Calculated properties

crystal; symmetry; functional; result
HfFe4Sb; F-43m, #216; r2SCAN meta-GGA; "small-sphere absorption in water over the 400–700 nm range 11 μm²/μm³; small-sphere absorption in water over the 700–1350 nm range 3.1 μm²/μm³"
CoOs(NH3)6(SCN)6; P-1, #2; r²SCAN+rVV10; "T_Curie 0.87 K; T_ord (mean field) 1.3 K; T_CW 1.3 K; magnon energy bandwidth 1.3 meV; quadratic spin-wave dispersion coefficient 6.2 meV Å²; exchange stiffness coefficient 0.00 pJ/m"
RbV2Br6; C2/m; r²SCAN+U+rVV10; net spin moment 0.6 Bohr magnetons per atom
Co2Ni2Pt; C2/m; r2SCAN meta-GGA; "small-sphere absorption in water over the 400–700 nm range 13 μm²/μm³; small-sphere absorption in water over the 700–1350 nm range 3.6 μm²/μm³"